## Sc5ZrRu6 (C2/m), tantalum at the scandium position (site 3 of 3), 1 in every 10 substituted
r2SCAN+SOC results
remark: doubtful: it includes the strain energy of another functional's geometry
substitution energy: -0.75 eV

## CuSn2As3 (Cc), (0 1 0) slab, 18.7 Å slab
optPBE-vdW results
remark: doubtful: it includes the strain energy of another functional's geometry
surface energy: 0.68 J/m²